DFT results

Q: What does r2SCAN meta-GGA give for tetragonal CoFe₂Pd₂ (space group I4/mmm)?
A: The density is 9.68 g/cc, the formation energy with respect to competing phases is 34 meV/atom, the atomisation energy per atom is 4.59 eV per atom and the total density of states (TDOS) at E_F is 0.56 per eV per atom.

Task: estimate the r2SCAN meta-GGA result for cubic Mg₂₆O₃₁Ti₆ (space group Pm3̄m) (spin polarisation off).
Answer: density 3.92 g/cc and atomisation energy per atom 5.41 eV per atom

Q: What does r2SCAN meta-GGA give for trigonal AlIO₆Zn (space group P3̄1c)?
A: The density is 5.52 g/cc, the formation energy with respect to competing phases is 17 meV/atom and the atomisation energy per atom is 4.02 eV per atom.

Q: What does r2SCAN meta-GGA give for rhombohedral C₃NSc₂W₂ (space group R3̄m)?
A: The density is 9.70 g/cc, the formation energy with respect to competing phases is 79 meV/atom, the atomisation energy per atom is 7.20 eV per atom and the total density of states (TDOS) at E_F is 0.34 per eV per atom.